With revTPSS, we obtain for a neutral gallium-on-selenium antisite (Ga<sub>Se</sub>) in a sheet of ordered GaSe<sub>0.5</sub>S<sub>0.5</sub> (32-atom simulation cell, with respect to the elemental phases) (remark: doubtful: it includes the strain energy of another functional's geometry) a defect formation energy of 3.37 eV.
With r2SCAN meta-GGA, we obtain for C3 N1 Zr4 (space group R-3m) a density of states within about 0.4 eV of the Fermi level of 0.159 states/eV per atom.